DFT results

tetragonal CsAg2Hg2F7 [I4/mmm, no. 139]
functional: DFT-r2SCAN
ε_1 at 633 nm: 3.6
imaginary part of the relative permittivity at 633 nm: 0.40

hexagonal SrPdZn [P63/mmc, no. 194]
functional: DFT-r2SCAN
ε_1 at 633 nm: -7.1
imaginary part of the relative permittivity at 633 nm: 12

tetragonal Sc2RuPdC [P4/mmm, no. 123]
functional: DFT-r2SCAN
ε_1 at 633 nm: -2.9
imaginary part of the relative permittivity at 633 nm: 9.9

orthorhombic BaPdBi2 [Cmcm, no. 63]
functional: r²SCAN+rVV10
ε_1 at 633 nm: -1.1
imaginary part of the relative permittivity at 633 nm: 13

tetragonal TiTa2W3 [P4/mmm, no. 123]
functional: DFT-r2SCAN
ε_1 at 633 nm: -1.7
imaginary part of the relative permittivity at 633 nm: 14

rhombohedral Sr3Au2 [R-3, no. 148]
functional: DFT-r2SCAN
ε_1 at 633 nm: -10
imaginary part of the relative permittivity at 633 nm: 9.3

hexagonal MgZnAl [P-62m, no. 189]
functional: DFT-r2SCAN
ε_1 at 633 nm: -25
imaginary part of the relative permittivity at 633 nm: 28

orthorhombic BaIn2Ga4 [Immm, no. 71]
functional: DFT-r2SCAN
ε_1 at 633 nm: -3.7
imaginary part of the relative permittivity at 633 nm: 34

monoclinic Sc5Se2 [C2/c, no. 15]
functional: DFT-r2SCAN
ε_1 at 633 nm: -0.47
imaginary part of the relative permittivity at 633 nm: 12

tetragonal Y2Rh5ZnGa2 [P4/mbm, no. 127]
functional: DFT-r2SCAN
ε_1 at 633 nm: -4.3
imaginary part of the relative permittivity at 633 nm: 20

orthorhombic TaFeP [Pnma, no. 62]
functional: DFT-r2SCAN
ε_1 at 633 nm: 8.2
imaginary part of the relative permittivity at 633 nm: 30

tetragonal TaNb4Sb4 [I4/m, no. 87]
functional: DFT-r2SCAN
ε_1 at 633 nm: 3.7
imaginary part of the relative permittivity at 633 nm: 20

cubic Ru2Zn3 [P4132, no. 213]
functional: DFT-r2SCAN
ε_1 at 633 nm: 8.7
imaginary part of the relative permittivity at 633 nm: 32

cubic TiNi4Ir [F-43m, no. 216]
functional: DFT-r2SCAN
ε_1 at 633 nm: 0.08
imaginary part of the relative permittivity at 633 nm: 37

tetragonal CaIrPN [P4/nmm, no. 129]
functional: DFT-r2SCAN
ε_1 at 633 nm: 6.9
imaginary part of the relative permittivity at 633 nm: 4.5

orthorhombic ZrPd8Al2 [Immm, no. 71]
functional: DFT-r2SCAN
ε_1 at 633 nm: 0.39
imaginary part of the relative permittivity at 633 nm: 24